Calculated properties

According to r2SCAN with semicore states, an O atom (bonded to 1 In and 2 Ga at 1.85 to 2.10 Å) (the lower in coupling of 2 such) in a-In-Ga-O (cation ratio In:Ga = 1:2) (pristine structure from quench run 7) (remark: such values missed their lab check; a learned potential made the glass) has an electric quadrupole coupling constant C_Q of the O-17 nucleus of 5.16 MHz.

At the DFT-r2SCAN level, an In atom (bonded to 6 O; 2.78 Å from the defect) at an O vacancy holding two H (charge +2; as one H on metal and a hydroxyl; the missing O was bonded to 4 In; nearest metals In at 2.1 Å, In at 2.3 Å, In at 2.3 Å, In at 2.6 Å and Ga at 3.5 Å) in non-crystalline In–Ga–Zn oxide with [In]:[Ga]:[Zn] = 3:1:2 (remark: not checked against measurements; a learned potential made the glass; without the cell's charged background, about 0.2 eV higher per unit of positive charge; with the core hole its sign may differ) shows an initial-state ΔBE(In 1s) vs. the In mean in the defect-free film of 0.56 eV and an initial-state In 1s core-level shift (CLS) from the same atom's binding energy in the pristine structure of 0.26 eV.

At the DD-PBE0 on HSE06 geometries level, interstitial O next to substitutional Nb on the Hf site in baddeleyite-type hafnium(IV) oxide (charge 0, spin 1/2, about C1 symmetry, nucleus: Hf with 8 O at 2.04 to 2.36 Å, 2.18 Å from the atom with the most spin) (remark: this charge is never the stable one) shows a net spin within the atom's Voronoi cell of -0.013 electrons.

At the DFT-r2SCAN level, vacancy-assisted Sn migration in Ru2Al3 (space group I4/mmm) (replacing aluminum, with an aluminum-site vacancy as its partner) shows a QB(Sn, TS) from Bader charge analysis of -0.09 e, a transition-state tin magnetic moment of 0 Bohr magnetons, a V_rel (saddle point) of 1.4 Å³, a minimum Sn-Ru distance at the transition state of 2.59 Å and a minimum Sn-Al distance at the transition state of 2.65 Å.

At the r2SCAN+rVV10 level, polar orthorhombic (Pca21) HfO2 with Al on 6.25% of the cation sites and H on 3.12% of the anion sites (stress-free, one quasi-random Hf30Al2O62H2 cell, uniform polarization reversal with the polar and spacer layers swapping roles) (remark: another path to the same state is lower) shows a cell volume per cation at the saddle point of 34.63 Å³ and a computed bandgap energy (at the transition state) of 4.97 eV.

According to a mean-field microkinetic model on r2SCAN+rVV10//rev-vdW-DF2 (worse than guessing on published processes), AB-type thermal ALD of Rh on Rh(211) (A = Rh(EtCp)(COD), B = H2) (doses: 10 Pa for 2 s then 100 Pa for 10 s, with 5 s purges, cod: 1,5-cyclooctadiene) (remark: this model missed its lab check; every site acts as a step edge in the model; the precursor already loosens a ligand as it lands; the model has no sink for the precursor's carbon, so any that stays limits growth; the slab's lower magnetic state isn't used; self-limited growth) has a net Rh gain per ALD cycle at a substrate temperature of 300 °C of 0.21 atoms/nm² and a net Rh gain per ALD cycle at a substrate temperature of 400 °C of 1.3 atoms/nm².

According to DFT-PBEsol, layered hexagonal (held flat) GaN with Li on 2.08% of the cation sites and Hf on 4.17% of the cation sites (stress-free, one quasi-random Ga45Hf2LiN48 cell) (remark: not checked against measurements) has a lattice constant a of 3.326 Å and a lattice constant c of 4.712 Å.

According to r2SCAN+rVV10, a Hf atom (in C6H17HfN2S; bonded to 2 N and S, and to 2 O of the surface) of the adsorbed product of the step O-Hf(NEtMe)3* + H2S → O-Hf(NEtMe)2(SH)* + HNEtMe (earlier: Hf(NEtMe)4 binds at O-H and loses NEtMe as HNEtMe) on α-cristobalite SiO2(101) surface with 4.9 single silanol groups per nm² (surface coverage 0.61 nm⁻²) (remark: the product may have lower forms) has a length of the shortest hafnium–nitrogen bond of 2.01 Å, a longest Hf-N bond distance of 2.02 Å, a d_Hf-S of 2.51 Å, a shortest Hf–O_surf bond distance of 1.98 Å, a largest Hf(adsorbate)–O(surface) bond distance of 2.49 Å and a z − z(top heavy atom of the adsorbate-free surface) of 1.4 Å.

At the DFT-r2SCAN level, a Zn atom (with a share of the trapped electrons; neighbours O at 1.92, 2.00 and 2.16 Å; nearest metal In at 2.63 Å; 1.57 Å from the defect) at an O vacancy with one H 4.1 Å away (charge -1; as H on metal; the missing O was bonded to 2 In and 2 Zn; the metals nearest to the vacant site are Zn at 1.6 Å, In at 1.8 Å, In at 2.5 Å, In at 3.1 Å and Zn at 3.3 Å) in amorphous In-Zn oxide (In:Zn = 1:1) (remark: a learned potential made the glass; metals trap two of the electrons, and in HSE06 such forms are almost never as stable as charge +1) shows an increase in s-electron count within the atomic sphere relative to the same atom without the defect of 0.04.

According to rev-vdW-DF2, an ordered monolayer of the sulfonic acid C10H5F17O3S (R-SO3H → RSO3* + ½ H2, R = 1H,1H,2H,2H-perfluorodecyl) on bare Mo(110) (remark: this kind of calculation missed its lab check) has a coverage Γ of lowest E per molecule (tested at 2.38, 2.86 and 3.58) of 3.58 molecules/nm².

At the rev-vdW-DF2 level, CHNC(ads) → CH(ads) + CN(ads) on ScSi(010) (Sc/Si termination, cell axes c < a < b) (remark: this method missed its lab check) shows an Ea from the adsorbed reactant of 0.87 eV.

According to DFT-HSE06, a vacancy on the O sublattice next to substitutional Ca on the Al site in α-aluminum(III) oxide (charge +2, spin 1/2, about C1 symmetry, nucleus: O with 3 Al at 1.84 to 1.91 Å and 1 Ca at 2.33 Å, 2.67 Å from the atom with the most spin) has an isotropic part of the ¹⁷O hyperfine tensor of -3.68 MHz, an anisotropic part b of the ¹⁷O hyperfine interaction (A∥ = a_iso + 2b) of -4.45 MHz, a ¹⁷O quadrupolar coupling constant CQ of 2.86 MHz, an electric field gradient asymmetry parameter of 0.32, a net spin within the atom's Voronoi cell of 0.023 electrons and a Ns↑ − Ns↓ in the atom's PAW sphere of 0.001 electrons.

According to r2SCAN-D4/SMD//B3LYP-D4 with no outer waters, the aqueous conversion of [MoO(C2H4NO2)(OH)2(H2O)] (distorted octahedral, doublet, ligand bound by 1 amine N and 1 carboxyl O) to [MoO(C2H4NO2)(OH)2] (square pyramidal, doublet, ligand bound by 1 amine N and 1 carboxyl O) (balanced by liquid water; ligand, in any protonation state: glycinate) (remark: not checked against measurements) has a ΔG° at 25 °C of -11.0 kJ/mol.

At the binary-encounter-Bethe (BEB) theory on G0W0 levels//ωB97X-D3(BJ) level, gaseous Ru(Me-amd)(CO) (name: carbonyl(N,N'-dimethylacetamidinato)ruthenium) (remark: not checked against measurements) shows a σ_ion (total, electron impact, 50 eV) of 25.5 Å², a σ_ion (total, electron impact, 70 eV) of 26.9 Å², a σ_ion (total, electron impact, 100 eV) of 26.3 Å², a σ_ion (total, electron impact, 200 eV) of 21.1 Å², a σ_ion (total, electron impact, 500 eV) of 12.5 Å² and a σ_ion (total, electron impact, 1000 eV) of 7.63 Å².

According to r2SCAN with HSE06 band edges, substitutional Rh on the C site in Si2CN4 (silicon carbodiimide nitride) (space group Aea2) has a zero-phonon line (ZPL) for electron capture at q = 0 of 2.96 eV, a lattice reorganization energy λ (e⁻ capture, initial q = 0) of 1.17 eV, an average vibrational quantum for electron capture by a centre of charge 0 of 69 meV, a Huang–Rhys factor S (lower bound, electron capture, q = 0) of 16.9, a classical electron capture barrier for charge state 0 of 0.68 eV and a luminescence band width at 300 K for capture of an electron by the defect with charge 0 of 0.72 eV.

At the HSE06//r2SCAN+rVV10 level, the reaction HCl(g) → Cl(surface) + 1/2 H2(g) on Cl/4H-SiC(11-20) at 14.9 Cl per nm², starting from the bare surface (surface area of 1.07 nm² per cell) (remark: r2SCAN+rVV10 missed its lab check on metals; a rebuilt layer, which a real surface needn't reach) shows a cumulative average reaction energy up to this coverage, starting from zero of -0.71 eV.

At the rev-vdW-DF2 level, bulk diffusion of O in Ru (remark: the same calculation in r2SCAN missed its lab check) shows an energy barrier for interstitial O migration of 1.01 eV.

At the DFT-PBEsol level, Nb_3 on O-terminated TiN(111), O filling every site of the next N layer (most favorable adsorption geometry found, cluster unreacted with the surface) (remark: the same calculation in r2SCAN+rVV10 missed its lab check; rests on an intact structure that is metastable against reacting with the surface; an idealized termination) shows an Eb/n relative to isolated adatoms (positive = attractive) of -0.21 eV and a formation energy per atom relative to the bulk metal of 1.80 eV.

According to DFT-r2SCAN, an O atom (bonded to 2 Ga and 1 Zn; 3.21 Å from the defect) at an O vacancy holding one H (charge +1; as H on metal; the missing O was bonded to 1 Ga and 2 Zn; nearest metals Zn at 1.6 Å, Zn at 1.9 Å, Ga at 2.8 Å, Ga at 3.2 Å and Ga at 3.4 Å) in amorphous Ga-Zn oxide (Ga:Zn = 1:1) (remark: not checked against measurements; a learned potential made the glass; includes a lasting rearrangement of the glass; without the cell's charged background, about 0.2 eV higher per unit of positive charge; with the core hole its sign may differ) has an initial-state ΔBE(O 1s) vs. the O mean in the defect-free film of -0.01 eV and an initial-state O 1s core-level shift (CLS) from the same atom's binding energy in the pristine structure of -0.14 eV.

According to DFT-PBEsol, Ti-for-Al substitution at the Σ5 (210)[001] symmetric tilt grain boundary in RuAl of CsCl type (solute coverage of one atom per 1.19 nm²) (remark: not checked against measurements) has a Rice-Wang change in work of separation per solute atom, solute at its most stable site on either fracture surface (negative if embrittling) of 0.11 eV.

At the DFT-PBEsol level, the band of the bend of SiH bonded to four Si (mixed with the bend of GeH bonded to three Si; 2 modes per cell) at the reacting site before the step H* + H* → H2(g) (at an adatom and the nearest rest atom (Si-H and Ge-H)) on otherwise clean Si(111)-2×2 with adatoms (in-plane cell area of 1.5 nm²) (remark: not checked against measurements; rough, from few k-points) shows an integrated IR absorption intensity per cell, summed over both in-plane polarisations of 400 km/mol.

At the PBEsol on HSE06 geometries level, substitutional Hg on the Al site in AlN (aluminium nitride) (charge +1, spin 1, about Cs symmetry, nucleus: Hg with 4 N at 2.11 to 2.26 Å, part of the defect, 2.26 Å from the atom with the most spin) (remark: the isotropic part lacks core polarization) shows a Fermi contact hyperfine coupling of ¹⁹⁹Hg of -412 MHz and an anisotropic ¹⁹⁹Hg hyperfine constant b (A∥ = a + 2b) of -35.4 MHz.

At the r2SCAN+rVV10 level, substitutional K on the Al site in ordered Ga0.5Al0.5Sb (space group P-4m2) (ordered phase of the alloy) (remark: this charge state isn't settled) shows a Bader charge on K for defect charge state q = 0 of 0.72 e.

According to rev-vdW-DF2, a 5-layer stack of H-MoTe2 in AbA BcB AbA CaC AbA stacking (registry given bottom first, anions in caps) (remark: not checked against measurements) has an a (constrained to the monolayer lattice constant aML) of 3.523 Å, an electrostatic potential difference (vacuum above minus vacuum below) of 0.6 mV and a vertical electric polarisation P_2D (upwards taken as positive) of 0.005 pC/m.

According to DFT-r2SCAN, an O atom (bonded to 4 In; 2.48 Å from the defect) at an O vacancy (charge 0; the missing O was bonded to 3 In and 1 Zn; nearest metals In at 1.6 Å, Zn at 1.8 Å, In at 2.0 Å, In at 2.9 Å and In at 3.7 Å) in amorphous In-Zn oxide (In:Zn = 2:1) (remark: such values missed their lab check; a learned potential made the glass; includes a lasting rearrangement of the glass) has an electric quadrupole coupling constant C_Q of the O-17 nucleus of -1.96 MHz and a quadrupolar asymmetry parameter ηQ of 0.30.

At the PBEsol ΔSCF on r2SCAN+rVV10 geometries level, a surface O atom (bonded to H and Zr, and to Si of the adsorbate; 0.9 Å above the adsorbate-free surface's top heavy atom) beside intact adsorbed Si(nPr)Cl3 on hydroxylated monoclinic ZrO2 (-111) facet with 4.5 μ-OH groups per nm² (surface coverage 0.75 nm⁻²) (remark: its lab check passed, but had no case like this; partly dissociated, with a bond stretched by over 18%; at best metastable, as a reacted form is lower; a bond of the surface opens) shows an O 1s core ionization energy (relative to the vacuum level of the surface with no adsorbate, calibrated using one experimental peak) of 537.20 eV and an O 1s binding energy shift relative to the substrate peak of 2.37 eV.

According to HSE06 on r2SCAN geometries, an O atom (bonded to 3 Ga; 3.75 Å from the defect) at an O vacancy (charge +2; the missing O was bonded to 3 Ga; nearest metals Ga at 1.9 Å, Ga at 2.1 Å, Ga at 2.4 Å, Ga at 3.5 Å and Ga at 3.5 Å) in amorphous Ga2O3 (remark: such values missed their lab check; a learned potential made the glass) has an electric quadrupole coupling constant C_Q of the O-17 nucleus of 5.55 MHz.

According to ωB97M-V with measured sublimation enthalpies and rev-vdW-DF2's formation energy of the solid, the reaction 5 Ti(CH3)Cl3(g) + 24 SiH2Cl2(g) → Ti5Si3(s) + 21 SiHCl3(g) + 11 H2(g) + 5 CH4(g) (remark: this method missed its lab check) has a ΔH_rxn(298 K) of -9.12 eV.

At the DFT-r2SCAN level, substitutional O on the F site in CaF2 (calcium difluoride) (space group Fm-3m) (μ_tot(q = 0) = 1 μB, μ_tot(q = -1) = 0 μB) (remark: such values missed their lab check) shows a Franck–Condon shift dFC in charge state 0, from the geometry of charge state -1 of 1.84 eV, a HR factor, q = 0, starting at the q = -1 geometry of 47, an effective vibrational energy ħΩ of the charge 0 state along the 0/-1 configuration coordinate of 34 meV, a Franck–Condon shift dFC in charge state -1, from the geometry of charge state 0 of 1.96 eV, a HR factor, q = -1, starting at the q = 0 geometry of 47 and an effective vibrational energy ħΩ of the charge -1 state along the 0/-1 configuration coordinate of 38 meV.

At the DFT-PBEsol level, the band of the symmetric W-C stretch of C bonded to O and three W (mixed with the skeletal bend at C bonded to O and three W; one mode per cell) at the reacting site after the step Ru(dmbd)(CO)3 → Ru(dmbd)(CO)2* + CO* (dmbd = 2,3-dimethylbutadiene) on bare W(110) (1.1 nm² cell) (remark: such values missed their lab check in r2SCAN+rVV10; the product may have lower forms) shows a harmonic wavenumber of 536 1/cm.

According to r2SCAN+rVV10, one Cs atom on substrate-free monolayer 1H-WS2 with an isolated O_S point defect in the top S sublayer (adsorbed state for incidence from below) has an atoms-in-molecules (AIM) charge on Cs of 0.92 e and a shortest Cs-S distance of 3.38 Å.

At the BEEF-vdW + harmonic transition-state theory on rescaled rev-vdW-DF2 geometries and vibrations level, inward H diffusion at the FM Ni(111) surface (most weakly bound H of a 10.5 atoms/nm² adlayer (5 per cell), others left on the surface, from its most stable site ≤2.15 Å deep to the most stable one 2.15–4.3 Å deep, no tunneling) (remark: not checked against measurements) shows a lg(k/s⁻¹) at 200 °C of 7.2, a lg(k/s⁻¹) at 300 °C of 8.3 and a lg(k/s⁻¹) at 400 °C of 9.0.